[r2SCAN ΔSCF on r2SCAN+rVV10 geometries] hydroxylated m-ZrO2(-111) slab with 4.5 bridge-bonded OH per nm² of surface, surface O atom (bonded to 2 H and Zr; donating an H bond to S; 0.4 Å above the adsorbate-free surface's top heavy atom) beside reacted PhSH (split into C6H5S (on Zr) and H (on O)), surface coverage 0.75 nm⁻² (remark: its lab check passed, but had no case like this; other products may be lower): core-level O 1s binding energy (from the vacuum level of the adsorbate-free surface, calibrated to one measured line) = 537.90 eV, core-level O 1s binding-energy shift (relative to the substrate's own line) = 3.24 eV, initial-state part of the O 1s shift (relative to the substrate's own line) = 1.68 eV, final-state (screening) part of the O 1s shift (relative to the substrate's own line) = 1.56 eV
[r2SCAN ΔSCF on r2SCAN+rVV10 geometries] a-SiO2 (4.1 Si-CH3/nm²), O atom (in C3H6O2; bonded to C, and to Si of the surface) of reacted EtCOOH (turned into C4H9O2 (with CH3 from the slab, on Si)), surface coverage 0.69 nm⁻² (remark: its lab check passed, but had no case like this; one small patch, and a learned potential made the glass; other products may be lower): core-level O 1s binding energy (from the vacuum level of the adsorbate-free surface, calibrated to one measured line) = 537.01 eV, core-level O 1s binding-energy shift (relative to the substrate's own line) = -0.32 eV, initial-state part of the O 1s shift (relative to the substrate's own line) = -0.29 eV, final-state (screening) part of the O 1s shift (relative to the substrate's own line) = -0.03 eV
[PBEsol ΔSCF on r2SCAN+rVV10 geometries] hydroxylated m-HfO2(-111) slab with 2.3 singly coordinated and 2.3 bridge-bonded OH groups per nm² of surface, surface O atom (bonded to Mo of the adsorbate; accepting an H bond from O; 0.7 Å above the adsorbate-free surface's top heavy atom) beside the adsorbed product of the step O-H* + MoOCl4 → O-MoOCl3* + HCl, surface coverage 0.76 nm⁻² (remark: its lab check passed, but had no case like this; the product may have lower forms): core-level O 1s binding energy (from the vacuum level of the adsorbate-free surface, calibrated to one measured line) = 536.05 eV, core-level O 1s binding-energy shift (relative to the substrate's own line) = 0.70 eV
[PBEsol ΔSCF on r2SCAN+rVV10 geometries] bare RuAl(110), O atom (bonded to S) of intact adsorbed SO2, coverage 1.00 per nm² (remark: its lab check passed, but had no case like this): core-level O 1s binding energy (from the Fermi level, calibrated to one measured line) = 530.05 eV
[r2SCAN ΔSCF] amorphous HfO2 capacitor with TaN(001) electrodes and 4.8 excess O atoms per nm², O atom (bonded to 4 Hf at 2.14 to 2.33 Å; 4.2 Å into the amorphous HfO2 from the electrode's outer plane) in a stack (remark: atoms' shifts narrowly missed their lab check; one small model of the interface; the stack has a lower, rebuilt form; the oxide's binding energies are probably too high): core-level O 1s binding energy (from the Fermi level, calibrated to one measured line) = 531.19 eV
[r2SCAN ΔSCF on r2SCAN+rVV10 geometries] bare NiSi(010), in the setting Pnma, whose b is the shortest axis, O atom (in O3Ru; bonded to Ru, and to Si and Ni of the surface) of reacted RuO4 (split into O3Ru (on Ni and Si) and O (on Si)), coverage 0.89 per nm² (remark: its lab check passed, but had no case like this; the thin slab distorts; the surface is metastable, as it has a lower form; other products may be lower): core-level O 1s binding energy (from the Fermi level, calibrated to one measured line) = 530.30 eV
[r2SCAN ΔSCF on r2SCAN+rVV10 geometries] clean Ru(0001), O atom (bonded to C, and to Ru of the surface) of intact adsorbed acetic acid, surface coverage 0.99 nm⁻²: core-level O 1s binding energy (from the Fermi level, calibrated to one measured line) = 532.27 eV
[r2SCAN ΔSCF on r2SCAN+rVV10 geometries] hydroxylated α-Al2O3(1-102) substrate with 4.1 × 10¹⁴ terminal and 4.1 × 10¹⁴ bridging OH groups per cm², surface O atom (bonded to H and Al, and to Hf of the adsorbate; 0.1 Å above the adsorbate-free surface's top heavy atom; one of 2 alike) beside the adsorbed product of the step O-H* + HfCl4 → O-HfCl3* + HCl, surface coverage 0.82 nm⁻² (remark: its lab check passed, but had no case like this; the product may have lower forms): core-level O 1s binding energy (from the vacuum level of the adsorbate-free surface, calibrated to one measured line) = 537.18 eV, core-level O 1s binding-energy shift (relative to the substrate's own line) = 1.35 eV, initial-state part of the O 1s shift (relative to the substrate's own line) = 0.93 eV, final-state (screening) part of the O 1s shift (relative to the substrate's own line) = 0.42 eV
[PBEsol ΔSCF on r2SCAN+rVV10 geometries] bare Cu(111), O atom (bonded to Mo, and to 2 Cu of the surface) of intact adsorbed MoO2Cl2, coverage 1.14 per nm² (remark: its lab check passed, but had no case like this; partly dissociated, with a bond stretched by over 18%; at best metastable, as a reacted form is lower): core-level O 1s binding energy (from the Fermi level, calibrated to one measured line) = 530.41 eV
[RPBE ΔSCF on r2SCAN+rVV10 geometries] clean TiN(100) slab, O atom (in CO; bonded to C) of the adsorbed product of the step Ru(dmbd)(CO)3 → Ru(dmbd)(CO)2* + CO* (dmbd = 2,3-dimethylbutadiene), surface coverage 0.86 nm⁻² (remark: its lab check passed, but had no case like this; the product may have lower forms): core-level O 1s binding energy (from the Fermi level, calibrated to one measured line) = 532.89 eV
[PBEsol ΔSCF on r2SCAN+rVV10 geometries] Ir(111) with a quarter monolayer of O adsorbed at fcc hollows in a (2×2) pattern, O atom (bonded to Mo, and to Ir of the surface) of intact adsorbed MoO2Cl2, surface coverage 0.98 nm⁻² (remark: its lab check passed, but had no case like this; a bond of the surface opens): core-level O 1s binding energy (from the Fermi level, calibrated to one measured line) = 530.02 eV
[LAK ΔSCF on r2SCAN geometries] amorphous Ta2O5 layer between (001)-oriented TiN electrodes, mean line of the regular O atoms 3 to 5.5 Å from the metal in the amorphous Ta2O5 in a stack (remark: one small model of the interface; the oxide's binding energies are probably too high): core-level O 1s binding energy (from the Fermi level, calibrated to one measured line) = 531.10 eV
[HSE06 ΔSCF on r2SCAN+rVV10 geometries] clean a-InGaZnO4 slab, O atom (bonded to C and Al, and to Zn of the surface) of intact adsorbed AlMe2(OiPr), surface coverage 0.86 nm⁻² (remark: its lab check passed, but had no case like this; one small patch, and a learned potential made the glass): core-level O 1s binding energy (from the vacuum level of the adsorbate-free surface, calibrated to one measured line) = 537.30 eV, core-level O 1s binding-energy shift (relative to the substrate's own line) = 1.25 eV
[r2SCAN ΔSCF] (010)-oriented monoclinic HfO2 between (110)-oriented tungsten electrodes with an additional 5.6 oxygen atoms per square nanometre, O atom (bonded to 3 Hf at 2.04 to 2.12 Å; 2.8 Å from the defect's centre; 4.5 Å into the monoclinic HfO2(010) from the electrode's outer plane) at Cl on O's site (2.1 Å into the monoclinic HfO2(010) from the electrode's outer plane) in a stack (remark: atoms' shifts narrowly missed their lab check; one small model of the interface; includes a wider rearrangement of the stack; atoms move off their sites; the oxide's binding energies are probably too high): core-level O 1s binding energy (from the Fermi level, calibrated to one measured line) = 530.98 eV
[r2SCAN ΔSCF on r2SCAN+rVV10 geometries] clean Mo(110), O atom (bonded to 2 H, and to Mo of the surface) of intact adsorbed H2O, surface coverage 0.89 nm⁻² (remark: at best metastable, as a reacted form is lower): core-level O 1s binding energy (from the Fermi level, calibrated to one measured line) = 533.64 eV
[RPBE ΔSCF on r2SCAN+rVV10 geometries] clean Pd(111), O atom (in ClMoO2; bonded to Mo, and to Pd of the surface) of the adsorbed product of the step MoO2Cl2 → MoO2Cl* + Cl*, surface coverage 0.95 nm⁻² (remark: its lab check passed, but had no case like this; the product may have lower forms): core-level O 1s binding energy (from the Fermi level, calibrated to one measured line) = 529.74 eV
[r2SCAN ΔSCF on r2SCAN+rVV10 geometries] bare NiAl(110), O atom (bonded to H and C) of intact adsorbed EtCOOH, coverage 1.08 per nm² (remark: its lab check passed, but had no case like this): core-level O 1s binding energy (from the Fermi level, calibrated to one measured line) = 533.69 eV
[r2SCAN ΔSCF on r2SCAN+rVV10 geometries] gaseous ozone (O3), O atom (bonded to 2 O), isolated gas-phase molecule: core-level O 1s binding energy (from the vacuum level, calibrated to one measured line) = 547.30 eV, core-level O 1s binding-energy shift (relative to O bonded to 2 H in gaseous H2O) = 7.40 eV, initial-state part of the O 1s shift (relative to O bonded to 2 H in gaseous H2O) = 8.18 eV, final-state (screening) part of the O 1s shift (relative to O bonded to 2 H in gaseous H2O) = -0.78 eV
[PBEsol ΔSCF on r2SCAN+rVV10 geometries] bare, unpassivated (101) surface of the anatase polymorph of TiO2, surface O atom (bonded to Ti, and to Mo of the adsorbate; 0.3 Å above the adsorbate-free surface's top heavy atom) beside reacted MoF6 (split into F5Mo (on O and Ti) and F (on Ti)), surface coverage 0.86 nm⁻² (remark: its lab check passed, but had no case like this; other products may be lower; less sure, as electrons probably drifted into a level that the hole pulls down): core-level O 1s binding energy (from the vacuum level of the adsorbate-free surface, calibrated to one measured line) = 537.35 eV, core-level O 1s binding-energy shift (relative to the substrate's own line) = 1.68 eV
[r2SCAN ΔSCF on r2SCAN+rVV10 geometries] Si(100)-(2×1) with one OH and one H coadsorbed on each dimer in a non-alternating arrangement along the row, O atom (in a molecule with no bond to the surface; bonded to H and C; accepting an H bond from O, donating an H bond to O) of intact adsorbed MeOH, surface coverage 0.85 nm⁻²: core-level O 1s binding energy (from the vacuum level of the adsorbate-free surface, calibrated to one measured line) = 537.36 eV
[r2SCAN ΔSCF on r2SCAN+rVV10 geometries] hydroxylated (0001) slab of hexagonal La2O3 (OH coverage: 10.0 nm⁻²), surface O atom (bonded to 3 La, and to Hf of the adsorbate; 0.9 Å below the adsorbate-free surface's top heavy atom) beside the adsorbed product of the step O-H* + HfCl4 → O-HfCl3* + HCl, surface coverage 0.83 nm⁻² (remark: its lab check passed, but had no case like this; one of several forms of this termination; the surface is metastable, as it has a lower form; the product may have lower forms; a little less sure, as it converged slowly): core-level O 1s binding energy (from the vacuum level of the adsorbate-free surface, calibrated to one measured line) = 533.10 eV
[HSE06 ΔSCF] amorphous InGaZn4O7 with an amorphous Al2O3 overlayer, mean line of the regular O atoms inside the amorphous InGaZn4O7 in a stack (remark: one small model of the interface): core-level O 1s binding energy (from the valence band maximum of amorphous InGaZn4O7, calibrated to one measured line) = 527.95 eV
[HSE06 ΔSCF on r2SCAN+rVV10 geometries] hydroxylated cubic bixbyite Y2O3(111) (3.1 bridging OH/nm²), surface O atom (bonded to 3 Y; 0.6 Å below the surface's top heavy atom; one of 9 alike) (remark: its lab check passed, but had no case like this): core-level O 1s binding energy (from the vacuum level, calibrated to one measured line) = 532.45 eV, core-level O 1s binding-energy shift (relative to the substrate's own line) = -0.35 eV
[r2SCAN ΔSCF on r2SCAN+rVV10 geometries] hydroxylated wz-ZnO(0001) (5.6 μ-OH nm⁻²), surface O atom (bonded to Zn, and to Mo of the adsorbate; 0.6 Å above the adsorbate-free surface's top heavy atom) beside the adsorbed product of the step O-H* + MoO2Cl2 → O-MoO2Cl* + HCl, surface coverage 0.92 nm⁻² (remark: its lab check passed, but had no case like this; the slab has an unscreened polarization field; the slab's own field lowers the top's lines by roughly 0.2 eV against the substrate's; the product may have lower forms): core-level O 1s binding energy (from the vacuum level of the adsorbate-free surface, calibrated to one measured line) = 533.64 eV, core-level O 1s binding-energy shift (relative to the substrate's own line) = 0.37 eV, initial-state part of the O 1s shift (relative to the substrate's own line) = 0.40 eV